r²SCAN gives an In atom (with a share of the trapped electrons; neighbours O at 2.15, 2.15, 2.22, 2.23 and 2.50 Å; nearest metal In at 2.98 Å; 2.0 Å from the defect) at an O vacancy holding one H (charge -1; as H on metal; the missing O was bonded to 2 Ga and 1 Zn; nearest metals In at 2.0 Å, In at 2.1 Å, In at 2.4 Å, Ga at 2.8 Å and Ga at 3.5 Å) in a-InGaZnO4 (remark: such values missed their lab check, which had only other elements; a learned potential made the glass; it may ionize in a larger cell; metals trap two of the electrons, and in HSE06 such forms are almost never as stable as charge +1) a ¹¹⁵In quadrupolar coupling constant C_Q of 159 MHz and an asymmetry parameter η of the electric field gradient tensor of 0.67.